Calculated properties

We ran r2SCAN+SOC on Ni2PtAu (space group No. 129) and found that its orbital moment per Pt atom (M ∥ c) is 0.096 μ_B and its Pt orbital moment for magnetization along the a axis is 0.104 μ_B. When La3Pt2Ga4 (space group No. 12) is calculated with DFT-r2SCAN, the Pt-site Vzz is -16.3 ×10²¹ V/m² and the EFG asymmetry (Pt) is 0.95. When bismuth arsenide (space group No. 160) is calculated with r2SCAN+rVV10, the density of states at the Fermi energy including spin-orbit interaction is 0.06 per eV per atom. When Ag(i) in melt-quenched amorphous Zr18.18Al18.18O63.64 is calculated with DFT-HSE06 (remark: this method missed its lab check; a learned potential made the glass), the σ of the vertical level E − EV over sites, q = +3 → +2 is 1.61 eV. When electrons in La2Cu2O2SeS (space group P4mm) is calculated with HSE06+SOC, the peak τ-scaled power factor σS²/τ at 300 K is 6.9 ×10¹⁰ W/(m K² s), the peak τ-scaled power factor σS²/τ at 600 K is 21 ×10¹⁰ W/(m K² s) and the peak τ-scaled power factor σS²/τ at 900 K is 46 ×10¹⁰ W/(m K² s). We ran DFT-r2SCAN on Ta4W (space group No. 87) and found that its real dielectric function ε1(633 nm) is 0.10. We ran r2SCAN+SOC on Fe2Bi3 (space group R-3c) and found that its magnetocrystalline anisotropy constant is 4.37 MJ/m³ and its E_MCA is 1.6 meV per magnetic atom. We ran r2SCAN+U on Mo2Si4O7(PO4)4 (space group No. 2) (at 300 kelvin) and found that its median free path ℓ of the phonons that carry heat is 3.4 nm and its median lifetime of heat-carrying phonons is 1.1 ps. When cubic cobalt aluminide (110)/cubic chromium(110) is calculated with r2SCAN+rVV10, the interfacial work of separation is 5.20 J m⁻². We ran r2SCAN+SOC on holes in Ba2ZnGe2OS6 (space group P-421m) and found that its peak τ-scaled power factor σS²/τ at 600 K is 16 ×10¹⁰ W/(m K² s) and its peak τ-scaled power factor σS²/τ at 900 K is 17 ×10¹⁰ W/(m K² s). When zirconium(IV) selenide (space group No. 186) (at 300 kelvin) is calculated with r2SCAN+rVV10, the lattice thermal conductivity is 7.1 W m-1 K-1, the κ_lat without phonon-isotope scattering is 7.2 W m-1 K-1, the lattice thermal conductivity at a grain size of 100 nm is 4.4 W m-1 K-1, the thermal diffusivity α (lattice only) is 4.7 mm²/s, the mode-heat-capacity-weighted average anharmonic linewidth as a percentage of frequency is 2.1 and the third- to second-order force ratio F3/F2 in percent at classical thermal displacements is 18. When VPd6Au (space group No. 123) is calculated with r2SCAN+SOC, the orbital moment per V atom (M ∥ c) is 0.012 μ_B and the V orbital moment for magnetization along the a axis is 0.006 μ_B. We ran r2SCAN+SOC on NbFeNi2 (space group P4/mmm) and found that its magnetocrystalline anisotropy constant is 0.12 MJ/m³, its E_MCA is 0.037 meV per magnetic atom and its anisotropy field is 1.4 T. When Gd(Sn) in ordered Sn0.125Ge0.875Te (space group No. 160) (in the growth limit that most favours this defect) is calculated with r2SCAN+rVV10 with HSE06 band edges (remark: further charges may be stable), the E_f(q = +1, EF = E_VBM) is 0.82 eV and the E_f(q = 0, EF = E_VBM) is 1.38 eV. When n-type carriers in LaAgSb2 (space group No. 129) is calculated with r2SCAN+SOC (remark: The undoped crystal's own electrons and holes change the coefficient by 10 μV/K or more up to 10²¹ per cm³ at 300 K, up to 10²¹ at 600 K and up to 10²¹ at 900 K, and the second set's often at heavier doping and lower temperature too. Those values, of which some even have their sign reversed, hang on the overlap, and on giving electrons and holes the same relaxation time. r2SCAN can close a real gap), the peak τ-scaled power factor σS²/τ at 300 K is 12 ×10¹⁰ W/(m K² s), the peak τ-scaled power factor σS²/τ at 600 K is 27 ×10¹⁰ W/(m K² s) and the peak τ-scaled power factor σS²/τ at 900 K is 29 ×10¹⁰ W/(m K² s). When recoil-free γ-ray resonance absorption by gold-197 in Y2AuGa8 (space group No. 123) is calculated with DFT-r2SCAN, the ΔEQ(Au) is 0.38 mm/s, the Au-site Vzz is 3.62 ×10²¹ V/m² and the EFG asymmetry (Au) is 0.00. We ran a learned potential on melt-quenched amorphous Sb23Si6Se71 (remark: the network and its density may be an artifact of the potential) and found that its average coordination number is 2.409. We ran DFT-r2SCAN on Sr2NiAu (space group Amm2) and found that its Au NQCC (absolute value) is 234 MHz and its max. NQR freq. (Au) is 130 MHz. In experiments on Y (P63/mmc), the shear modulus is 25.8 GPa (hcp), the Young's modulus is 66.3 GPa (α), the Poisson's ratio is 0.27 (α) and the C12 is 28.5 GPa (single crystal, 300 K). When hcp Y (space group P63/mmc) is calculated with rev-vdW-DF2, the polycrystalline shear modulus G is 26.2 GPa, the E (polycrystalline average) is 65.2 GPa, the effective isotropic Poisson ratio is 0.242 and the elastic stiffness coefficient c12 is 24.3 GPa. When K3PuO4(OH)2·2H2O (space group P21/c) (at 300 K) is calculated with DFT-r2SCAN, the phonon thermal conductivity in the c direction inside one 100 nm grain is 1.0 W m-1 K-1. When Mg4Au5In (space group No. 123) is calculated with DFT-r2SCAN, the Pugh ratio (K/G) is 5.43. We ran DFT-HSE06 on Ra2EuBiO6 (space group No. 148) and found that its calculated minimum direct band gap is 3.23 eV. We ran r2SCAN+rVV10 with HSE06 band edges on Mn(Zn) in AgZn2InTe4 (space group No. 121) (in the growth limit that most favours this defect) and found that its E_f(q = +1, EF = E_VBM) is 0.37 eV and its E_f(q = 0, EF = E_VBM) is 0.05 eV. We ran r2SCAN+SOC on Na3MnRh3S8 (space group R-3m) and found that its magnetocrystalline anisotropy constant is 0.014 MJ/m³ and its E_MCA is 0.024 meV per magnetic atom.